orthorhombic Ca3VN3(100) covered by TaN(10-11) (P-62m), coincidence cell 2 / r²SCAN+rVV10 (remark: this method failed a lab check: work of separation) / W_sep: 1.73 J/m^2
rhombohedral LiTaO3(11-20) covered by orthorhombic CaTiO3(100) / r²SCAN+rVV10 / W_sep: 2.70 J/m^2 / closest atomic contact across the interface: 2.02 Å / interface dipole potential: -1.27 eV
Pa-3 SrN2O6(110) on Pnma Sb2S3(100) / r²SCAN+rVV10 / W_sep: 0.327 J/m^2 / closest atomic contact across the interface: 2.85 Å / interface dipole potential: 0.575 eV
interface between Pd(111) and CaTiO3(001) (orthorhombic perovskite structure) / r²SCAN+rVV10 (remark: this method failed a lab check: a work of adhesion's change between two substrates) / W_sep: 1.21 J/m^2 / adhesion energy Wad (capped at twice the metal's surface energy): 1.21 J/m^2 / contact angle θ: 111 degrees